Calculated properties

YCrNpO6 (P-31c)
functional: r²SCAN+U
field gradient Vzz (O): -3.95 ×10²¹ V/m²
field gradient's asymmetry (O): 0.57
quadrupole coupling size (O): 2.44 MHz
highest NQR line (O): 0.694 MHz

CuBi3Ba4O12 (No. 229)
functional: DFT (r2SCAN)
net magnetic moment: 0.03 μB per atom

FeCaSi4O10 (No. 130)
functional: r²SCAN+U
energy above hull: 15 meV/atom
density: 2.95 g/cm³

GaNiPd2 (No. 69)
functional: DFT (r2SCAN)
remark: metallic, and in good metals electrons carry most of the heat
bulk over shear modulus: 3.15
longitudinal sound speed: 4.90 km/s
transverse sound speed: 2.31 km/s
mean sound speed: 2.60 km/s
Debye temperature: 325 K
minimum lattice thermal conductivity: 0.93 W/(m K)

PtPdLaSi2 (No. 129)
functional: DFT (r2SCAN)
electrons per atom (filled shells, La 5d): 2.2
band centre from the Fermi level (filled shells, La 5d): -2.83 eV
electrons per atom (filled shells, La 4f): 0.2
band centre from the Fermi level (filled shells, La 4f): -2.27 eV
electrons per atom (filled shells, Pd 4d): 9.2
band centre from the Fermi level (filled shells, Pd 4d): -3.70 eV

CrAl3S6 (No. 146)
functional: DFT (r2SCAN)
mean Bader basin volume (Al): 4.6 Å³
mean Bader basin volume (Cr): 9.6 Å³
mean Bader basin volume (S): 25.6 Å³

Ca3CuRhO6 (C2/c)
functional: DFT (r2SCAN)
bulk modulus: 118 GPa

MgV6O5F19 (P1)
functional: r²SCAN+U+rVV10
elastic constant (C45): 0.0 GPa
elastic constant (C46): -0.7 GPa
elastic constant (C56): 1.8 GPa